- LiNbO3-type LiTaO3, Re_Ta center: HSE06 (remark: a charge may not be stable) lowest stable charge state q -2 e
- alpha-AlF3, Mn_i center: HSE06 (remark: a lower state may be missing; the guest may have taken a host atom's site; this method missed its lab check) lowest stable charge state q -1 e
- Ge4Se3S (P-1), Au on Ge's site, an ordered alloy, on the 2i site with 1 S + 2 Se neighbours at a mean 2.53 Å: HSE06 (remark: a charge may not be stable; a further charge may be stable) lowest stable charge state q -3 e
- ordered AlSb0.5As0.5 (P-4m2), W_i center, ordered alloy: HSE06 (remark: a lower state may be missing; a further charge may be stable; this method missed its lab check) lowest stable charge state q 0.00 e
- PbZrO3 (Pbam), Ag_Zr center: HSE06 lowest stable charge state q -3 e
- ordered Ga0.75Al0.25P (P-43m), F_P center, ordered alloy: r2SCAN with HSE06 band edges (remark: a charge may not be stable; a further charge may be stable) lowest stable charge state q -2 e
- InAl3As4 (P-43m), Pd on In's site, an ordered alloy: HSE06 (remark: a charge may not be stable) lowest stable charge state q -3 e
- rhombohedral YOF (R-3m), Ag on Y's site: r2SCAN with HSE06 band edges (remark: a lower state may be missing; the carriers may be the host's own; a charge may not be stable; a further charge may be stable) lowest stable charge state q -4 e
- ordered AlSb0.75As0.25 (P-43m), C_i center, ordered alloy: r2SCAN+rVV10 with HSE06 band edges (remark: a lower state may be missing; a charge may not be stable) lowest stable charge state q -2 e
- cristobalite-like GeSe2 (I-42d), N_Se center: HSE06 (remark: a further charge may be stable; a lower state may be missing; not checked against measurements) lowest stable charge state q -1 e
- ordered Mg0.25Zn0.75Se (P-43m), Sb_Mg center, ordered alloy: r2SCAN with HSE06 band edges lowest stable charge state q -1 e
- cubic Sc2O3, Sr_Sc center, site 8a, first coordination shell 6 × O, average site–O distance 2.12 Å: DD-RSH-CAM (remark: a lower state may be missing; this method missed its lab check) lowest stable charge state q -1 e